Simulation summary

C-type yttrium(III) oxide, Ge(Y)-Ge(Y) associate, charge -2, on the Y site with 6 O at 2.25 to 2.33 Å and the Y site with 6 O at 2.28 Å; DFT-r2SCAN (remark: such values missed their lab check, which had only other elements); initial-state shift in Y 3d core-electron binding energy (ΔCEBE) from its perfect-crystal value, for a single atom 2.8 Å from the defect center: -0.39 eV; initial-state shift in Y 3d core-electron binding energy (ΔCEBE) from its perfect-crystal value, for a single atom 3.2 Å from the defect center: -0.52 eV; initial-state shift in Y 3d core-electron binding energy (ΔCEBE) from its perfect-crystal value, for a single atom 4.3 Å from the defect center: -0.91 eV; Y 3d binding energy shift from the defect-free crystal in the initial-state approximation, for one atom 4.6 Å from the defect centre (lower value of 2 site types at this distance): -0.69 eV; Y 3d BE(defective) − BE(pristine), initial state only, single atom, higher-valued of 2 kinds of site at 4.6 Å from the defect centre: -0.36 eV; initial-state shift in Y 3d core-electron binding energy (ΔCEBE) from its perfect-crystal value, for a single atom 4.8 Å from the defect center: -0.73 eV